r²SCAN+rVV10 gives the 5-cation-layer free-standing (111) slab of cubic P-43m ZrO2 (O → 2 F substitution, 2 per 45 Å² on each side) (remark: not checked against measurements) a bulk energy of the parent phase with respect to monoclinic P21/c bulk of 88.4 meV per cation. LDA on r²SCAN+rVV10 geometries predicts that a freestanding (001)-oriented Hf0.5Zr0.5O2 thin film 6 cation layers thick, cut from the ferroelectric orthorhombic Pca2_1 phase ([001] polar axis, alternating Hf/Zr cation planes, F⁻ adsorption on the positive face and F-for-O substitution on the negative face, 3 of each per 53 Å² (1×2) cell) (remark: not checked against measurements) has a bulk energy of the parent phase with respect to monoclinic P21/c bulk of 43.9 meV per cation. PBEsol on r²SCAN+rVV10 geometries predicts that a free-standing (001) film of 8 cation layers cut from tetragonal (P42/nmc) HfO2 (indexed on a 3.6 × 3.6 × 5.2 Å cell, with 2 × (O replaced by 2 F) on each face per 25 Å² cell) (remark: not checked against measurements) has a bulk energy of the parent phase with respect to monoclinic P21/c bulk of 134.8 meV per cation.